compound; space group; system; theory; remark; result
rhombohedral ordered GaAs0.75Sb0.25; R3m; -; r²SCAN; -; volume per atom 24.3 Å³ per atom
rhombohedral CBrN; R3m; -; HSE06+BSE; -; "E_b (lowest direct exciton) 2.890 eV; lowest bright exciton energy 4.107 eV; index of refraction n at a wavelength of 589 nm accounting for electron-hole attraction 1.803"
rhombohedral Hf6GaN; R-3; -; GGA-PBEsol; -; formation energy -0.59 eV per atom
Zr2IrPd3Si4; P-4m2; on the lattice of Zr2IrNi3Si4; r2SCAN+rVV10; -; average DOS within approximately ±0.2 eV of the Fermi level 0.312 states/eV per atom
orthorhombic CaRuIn; Pnma; -; GGA-PBEsol; -; "average DOS within approximately ±0.4 eV of the Fermi level 0.872 states/eV per atom; G_H 26.49 GPa; polycrystalline Young's modulus (Hill) 71.35 GPa; VRH Poisson's ratio 0.347; longitudinal acoustic velocity (polycrystalline average) 4.124 km s⁻¹; polycrystalline shear wave velocity 1.997 km s⁻¹"
monoclinic ordered GaP0.5As0.5; Cm; biaxially strained by +1% in the (010) plane; r²SCAN; -; "energy difference ΔE with respect to the unstrained lattice 2.361 meV atom⁻¹; average of the two in-plane principal stresses (tension taken as positive) 1.740 GPa"
orthorhombic C8H6Br2N2; Pca2_1; -; PET-MAD-S 1.6+D3(BJ) (machine-learned potential); without LO-TO splitting; maximum zone-center phonon frequency (no LO-TO splitting) 3387 1/cm
Sc2Ga2SnO8; C2/m; -; r²SCAN; -; electron effective mass m* 0.41 m_0